{"compound": "Ge₂Li₈Se₇Te", "space_group": "Pm", "method": "r2SCAN+rVV10", "net magnetic moment [μB/atom]": 0.00}